First-principles data

Q: What does DFT (PBE) give for Al2YN3 (P-3m1)?
A: The C33 is 475.4 GPa, the C44 is 118.8 GPa, the polycrystalline Poisson's ratio ν (Hill average) is 0.259, the longitudinal acoustic velocity (polycrystalline average) is 8.529 km/s, the speed of sound (shear waves, polycrystal) is 4.865 km/s and the θD from the mean sound velocity is 734.5 K.